Calculations on Ru_Nb in a-NbN (mean of the per-site values) with r2SCAN (remark: not checked against measurements; a learned potential made the glass; sites were chosen for an easy hop of the host's atom) yield an impurity–vacancy binding energy with a neighboring V_Nb (positive values mean attraction) of -0.13 eV.